Computed values

crystalline GaAs (F-43m) containing 6.25 Mg_Ga impurities per hundred Ga sites (1.4×10²¹ cm⁻³) (periodic array of neutral dopants, at the undoped r2SCAN lattice, no spin-orbit coupling) was studied in LAK on r2SCAN geometries (remark: not checked against measurements), where its free-hole-to-acceptor ratio p/N$_A$ equals 1.

Within DFT-r2SCAN, Sn segregant at the Al-terminated Cu(111)/α-Al$_2$O$_3$(0001) coincidence interface (substituting on the most open Cu site, one solute atom per 0.72 nm², matched at 13:4 surface cells, rotated by 13.9°, Al2O3 strained by -4.2% and -4.2%) (remark: not checked against measurements; an idealized interface, with no sites tried inside the Al2O3; the cell's two interfaces act on each other across the thin layer) is found to have a segregation energy relative to a substitutional site in bulk Cu (negative = favorable segregation) of -0.73 eV.

the gas-phase dissociation GeMe2Br⁻ → GeMeBr + CH3⁻ was studied in ωB97M-V//ωB97X-D3(BJ) (remark: not checked against measurements), where its fragmentation energy at 0 K equals 3.77 eV.

Within rev-vdW-DF2, CH$_3$CH(CH$_3$)NCHCHNC(CH$_3$)CH$_3$* → CH$_3$CH(CH$_3$)NCHCHNC(CH$_2$)CH$_3$* + H* on Al/Co-terminated CoAl(110) (remark: the program warned about an electronic state) is found to have a length of the breaking C-H bond in the transition state of 1.53 angstrom, an imaginary frequency of the transition state (magnitude, rigid slab) of 868 cm^-1, a net atomic Bader charges summed over the adsorbate in the transition state of -1.55 e and a zero-point energy correction to the forward activation energy of -0.19 eV.

orthorhombic SrMg$_2$Pd in Cmcm (r2SCAN structure, axes a < c < b) was studied in r2SCAN + spin-orbit coupling + Boltzmann transport with a constant relaxation time (remark: the same calculation in r2SCAN missed its lab check on Hall coefficients for a constant mean free path; a component's sign depends on the scattering that is assumed; so anisotropic that a polycrystal's value can lie far from the mean), where its ordinary low-field Hall coefficient R$_H$ for B ∥ a at 295 K (negative for electrons) equals -1.73 ×10⁻¹⁰ m³/C, its low-field Hall coefficient R$_0$ for H ∥ b at T = 295 K equals 0.787 ×10⁻¹⁰ m³/C, its low-field ordinary Hall coeff. (295 K, B ∥ c, n-type negative) equals 1.00 ×10⁻¹⁰ m³/C and its directional mean of the ordinary Hall coefficient for ω$_{cτ}$ ≪ 1 at 295 K (R$_H$ < 0 for electrons) equals 0.020 ×10⁻¹⁰ m³/C.

Within scalar-relativistic LDA, an isolated pair of neutral Nb and Sb atoms (lowest electronic state found, relative to the separate atoms) (remark: not checked against measurements) is found to have an E$_{int}$ at R = 2.4 Å of -3.935 eV.

Within scalar-relativistic ωB97M-V, a pair of neutral Cr and Fe atoms in vacuum (lowest electronic state found, relative to the separate atoms) (remark: not checked against measurements) is found to have an E$_{int}$ at R = 1.1 Å of 30.04 eV, an E$_{int}$ at R = 1.2 Å of 16.34 eV, an E$_{int}$ at R = 1.3 Å of 8.954 eV, an E$_{int}$ at R = 1.4 Å of 5.258 eV, an E$_{int}$ at R = 1.5 Å of 3.585 eV and an E$_{int}$ at R = 1.6 Å of 2.746 eV.

the product complex of the gas-phase ligand exchange RhCp(CO)2 + AlH3 → RhH(CO)2 + AlH2Cp (singlet) was studied in ωB97M-V//ωB97X-D3(BJ) (remark: not checked against measurements), where its H − H(separated reactants) at 298 K equals -102.8 kJ/mol.

Aluminum-site antimony (Sb$_\text{Al}$) in tetragonal CuAl$_2$ in I4/mcm was studied in RPBE (remark: not checked against measurements), where its relative formation energy of Sb (most stable site = 0) under extreme Cu-rich conditions, at which a native defect forms at no energy cost equals 0.00 eV, its relative formation energy of Sb (most stable site = 0) under extreme Al-rich conditions, at which a native defect forms at no energy cost equals 0.00 eV and its relative formation energy of Sb (most stable site = 0) at chemical potentials midway between the two limits equals 0.00 eV.

CH$_3$ on an otherwise clean Mo(110) surface (coverage 0.89 per nm², intact) was studied in vdW-DF2 (remark: the same calculation in r2SCAN+rVV10 missed its lab check), where its E$_{ad}$ (negative values indicate attraction to the surface) equals -1.96 eV.

Within r2SCAN+rVV10//rev-vdW-DF2, CH3C(CH2)NC(CH3)NC(CH2)CH2 adsorbed on Ni-terminated δ-Ni2Si(100) (axes b < a < c) (remark: the same calculation in rev-vdW-DF2 missed its lab check) is found to have a ΔE$_f$ (vs. CH$_4$(g), NH$_3$(g), H$_2$(g)) of 7.64 eV.

K2SrIn7 in Cmcm (r2SCAN structure, axes a < b < c) was studied in r2SCAN + Boltzmann transport with a constant mean free path (remark: not checked against measurements), where its orbital magnetoresistance with the field perpendicular to the current (three-axis average, field × mean free path = 100 T nm) equals 3.7 %, its orbital magnetoresistance with the field perpendicular to the current (three-axis average, field × mean free path = 1000 T nm) equals 53 %, its orbital Δρ/ρ (B ∥ I, three-axis average, Bℓ = 100 T nm) equals 1.7 % and its orbital Δρ/ρ (B ∥ I, three-axis average, Bℓ = 1000 T nm) equals 16 %.

An O atom (bonded to 2 In, 1 Ga and 1 Zn at 1.91 to 2.42 Å) in amorphous InGaZnO4 of low density (5.53 g/cm³) (defect-free, quenched sample 7) was studied in LAK on r2SCAN geometries (remark: such values missed their lab check; a learned potential made the glass; the sign means little, as η is near 1), where its NQCC C_Q for ¹⁷O equals -2.63 MHz.

the Cu adatom on Al/Cu-terminated D513 Cu2Al3(10-10) (ideal cut, lowest-energy termination) was studied in DFT-PBEsol (remark: the same calculation in r2SCAN missed its lab check on pure metals' adatoms; its lowest form is Cu on Al's site plus Al adatom; a lower form of the defect may exist; this ideal face wouldn't be stable in equilibrium), where its migration energy along [010] equals 0.91 eV, its Q$_∥$ (E$_f$ + E$_m$) for diffusion parallel to [010], stoichiometric crystal at 300 °C equals 1.24 eV, its saddle-point energy for migration along [010] relative to the path's lowest metastable state equals 0.49 eV, its migration barrier perpendicular to [010] equals 0.84 eV, its Q$_⊥$ (E$_f$ + E$_m$) for diffusion perpendicular to [010], stoichiometric crystal at 300 °C equals 1.17 eV and its migration energy barrier E$_m$ across [010] with respect to the path's lowest metastable configuration equals 0.42 eV.

The recoil ejection of NH2 from the surface of amorphous Si2N2O with 1.7 NH2, 3.4 OH and 3.4 NH per nm² (kick along the outward normal to the group NH2 as a whole, which has 1 N-Si bond to the surface and whose N lies 0.66 Å below the highest atom, 1.18 nm² cell at 0 K) was studied in r2SCAN molecular dynamics (remark: not checked against measurements; a learned potential made the glass), where its est. post-escape outward K.E. of NH$_2$ (recoil energy 5.7 eV) equals 0.02 eV, its est. post-escape outward K.E. of NH$_2$ (recoil energy 6.014 eV) equals 0.38 eV and its est. post-escape outward K.E. of NH$_2$ (recoil energy 7.265 eV) equals 1.67 eV.

an ordinary near-interface As–As bond in Al$_2$O$_3$/In$_{0.5}$Ga$_{0.5}$As(001) (As-terminated substrate) (1.2 Å into the In0.5Ga0.5As from interface 1, the upper As-terminated (001) face of In0.5Ga0.5As against Al2O3, total charge +1, reaction: among the atoms of As-H-As, a step that breaks As-As and As-H and forms As-As, O-H and Al-O) was studied in HISS (remark: one path at one site in one model; a more direct path may be much lower; more than one step, with one saddle converged; not checked against measurements), where its activation energy of the forward reaction equals 2.74 eV.

Within r2SCAN-D4//rev-vdW-DF2, solid Hf(C8H13O3)4 (C8H13O3 has SMILES CC([O-])=CC(=O)OC(C)(C)C) (molecular crystal, space group I41/a, 2 formula units per primitive cell, hypothetical packing copied from the Zr analogue) (remark: the same calculation in rev-vdW-DF2 missed its lab check on differences between like compounds) is found to have a magnitude of the static lattice energy (vibrations neglected) of 175.1 kJ/mol, a Δ$_{sub}$H at 298 K of 170.8 kJ/mol and a van der Waals (D4) contribution to the static-lattice sublimation energy of 117.4 kJ/mol.

A surface Al atom (bonded to 3 O, and to Cl of the adsorbate; 0.3 Å above the adsorbate-free surface's top heavy atom; one of 3 alike) beside intact adsorbed TaCl5 on bare alpha-Al$_2$O$_3$ (0001) (coverage 0.73 per nm²) was studied in HSE06 ΔSCF on r2SCAN+rVV10 geometries (remark: its lab check passed, but had no case like this), where its Al 2p3/2 chemical shift referenced to the substrate's own Al 2p3/2 line equals 0.30 eV.

Within r2SCAN+rVV10, the reaction Ru(C6H6)(chd) → Ru(C6H6)* + chd (Ru(C6H6)(chd) = (benzene)(1,3-cyclohexadiene)ruthenium) at a full inhibitor layer of acetic acid (bound by AcOH + OH* → C2H3O2* + H2O; 3.4 per nm²) on amorphous SiO$_2$ surface bearing 4.1 OH groups per nm² (1.45 nm² cell) (remark: not checked against measurements; one patch of a glass that a learned potential made; the separated products may be too high; the slab has a lower form) is found to have an overall reaction energy, separated reactants to separated products of 2.83 eV.

A Ga atom (bonded to 4 O; 3.06 Å from the defect) at an O vacancy holding two H (charge +2; as one H on metal and a hydroxyl; the missing O was bonded to 2 Ga and 1 Zn; nearest metals Ga at 1.7 Å, Zn at 1.9 Å, Ga at 2.5 Å, Ga at 3.1 Å and In at 3.5 Å) in amorphous multicomponent oxide with In, Ga and Zn cations in a mole ratio of 1:3:2 was studied in LAK on r2SCAN geometries (remark: such values missed their lab check; a learned potential made the glass), where its C_Q(⁷¹Ga) equals 12.7 MHz.

Within ωB97M-V//PBE0-D3(BJ), the gas-phase reaction Si(NMe2)(OiPr)3 → Si(NMe2)(OiPr)2 + OiPr (remark: not checked against measurements) is found to have an enthalpy of bond dissociation at 298 K of 528.7 kJ/mol, a Gibbs energy change on reaction at 298 K and 1 bar of 466 kJ/mol, a Gibbs energy change on reaction at 500 K and 1 bar of 422 kJ/mol and a Gibbs energy change on reaction at 700 K and 1 bar of 377 kJ/mol.

Oxygen-site bromine (Br$_\text{O}$) in hexagonal La$_2$O$_3$ in P-3m1 (on the 1a site with 6 La + 6 O neighbours at a mean 2.94 Å) was studied in DFT-HSE06 (remark: a further charge may be stable; this method missed its lab check), where its lower limit of the stable charge states equals 0.00 e.

Within RPBE + defect scattering theory, off-center F_Nb in cubic Nb in Im-3m is found to have a residual resistivity per atomic percent in the dilute limit of 5.86 μΩ cm per at.%.

polar orthorhombic (Pca21) Hf0.5Zr0.5O2 ((111) film at +2% biaxial strain, one quasi-random Hf16Zr16O64 cell, uniform polarization reversal with oxygen crossing the cation planes, through Pbcm) was studied in r2SCAN+rVV10, where its volume per cation at the transition state equals 33.64 Å^3 and its theoretical VBM–CBM gap (at the transition state) equals 4.60 eV.

SiF$_2$(CH$_3$)$_2$ on W(110) was studied in r2SCAN+rVV10//rev-vdW-DF2 (remark: the same calculation in rev-vdW-DF2 missed its lab check), where its adsorption energy, with more negative values meaning stronger binding equals -0.59 eV and its E$_f$ (vs. CH$_4$(g), SiH$_4$(g), HF(g), H$_2$(g)) equals -3.06 eV.

Within transition-state theory on r2SCAN+rVV10, the reaction SiH3CH3(g) → SiH2CH3* + H* (dissociative adsorption) at two top atoms that surface each other across a trough (bare Si and bare Si) on otherwise H-terminated Si(110) (1.25 nm² cell) (remark: this method missed its lab check on barriers) is found to have a decadic logarithm of the rate per available site in 1/s, from the gas phase over the barrier, at 1 Torr and 400 °C of 2.7, a decadic logarithm of the rate per available site in 1/s, from the gas phase over the barrier, at 1 Torr and 600 °C of 2.5, a decadic logarithm of the rate per available site in 1/s, from the gas phase over the barrier, at 1 Torr and 800 °C of 2.4 and a decadic logarithm of the rate per available site in 1/s, from the gas phase over the barrier, at 1 Torr and 1000 °C of 2.4.

Within RPBE//PBE0-D3(BJ), the gas-phase reaction AlHF2 → AlF + HF (remark: the same calculation in ωB97M-V missed its lab check on main-group barriers) is found to have a one-step enthalpy of activation, 298 K of 271.7 kJ/mol.

Within rev-vdW-DF2, the reaction Ti(N(CH3)2)2(CH3)Cl* + H* → Ti(N(CH3)2)2Cl* + CH4* on Al-terminated Al3Ti(110) (remark: this method missed its lab check) is found to have an E$_a$ relative to separately adsorbed reactants of 0.77 eV.

An O atom (bonded to 4 In; 2.96 Å from the defect) at an O vacancy (charge 0; the missing O was bonded to 3 In; nearest metals In at 1.7 Å, In at 2.0 Å, In at 2.1 Å, In at 3.7 Å and In at 3.7 Å) in amorphous In-Ga oxide (In:Ga = 3:1) was studied in DFT-r2SCAN (remark: such values missed their lab check; a learned potential made the glass; the structure isn't a minimum in HSE06; it may ionize in a larger cell), where its NQCC C_Q for ¹⁷O equals 3.21 MHz and its asymmetry parameter of the nuclear quadrupole interaction equals 0.17.

An iron interstitial defect (Fe$_\text{i}$) in monoclinic HfZrO$_4$ in Pc (an ordered alloy, in the lowest form on its migration path) was studied in DFT-PBEsol (remark: a rival form or path lies close; not checked against measurements), where its defect relaxation volume for q = 0 equals 9.6 Å^3.

GaN (space group P63mc) doped with 2.7×10²¹ cm⁻³ Te (6.25% of the N sublattice) (periodic array of neutral dopants, at the undoped r2SCAN lattice, no spin-orbit coupling) was studied in LAK on r2SCAN geometries (remark: not checked against measurements), where its theoretical bandgap of the undoped material equals 2.704 eV.

An O atom (bonded to C, and to Si of the surface) of intact adsorbed Mo(CO)6 on Si-terminated bare CoSi$_2$(111) surface (outermost trilayer Si-Co-Si) (coverage 0.91 per nm²) was studied in RPBE ΔSCF on r2SCAN+rVV10 geometries (remark: not checked against measurements; at best metastable, as a reacted form is lower), where its O 1s XPS chemical shift (work function of the adsorbate-free surface added) from O bound to C in gas-phase molybdenum hexacarbonyl equals -2.54 eV.